Simulation summary

- trigonal Zr2CN4 [P-3m1, trigonal]: BEEF-vdW volume per atom 12.8 A^3/atom
- trigonal V2CN [P3m1, trigonal]: PET-MAD-S 1.6 (machine-learned potential) wavenumber of the lowest-lying optical phonon at the Brillouin zone centre (negative if imaginary) 73.11 cm^-1